{"formula": "a-InGaZnO4 (cooling rate 270 K/ps)", "case": "Zn atom (bonded to 4 O; 3.58 Å from the defect) at an O vacancy (charge +2; the missing O was bonded to 2 In and 2 Zn; nearest metals In at 2.4 Å, Zn at 2.4 Å, In at 2.4 Å, Zn at 2.5 Å and Zn at 3.2 Å)", "xc": "LAK on r2SCAN geometries", "remark": "such values missed their lab check; a learned potential made the glass; the sign means little, as η is near 1", "quadrupole coupling C_Q of ⁶⁷Zn [MHz]": -23.2}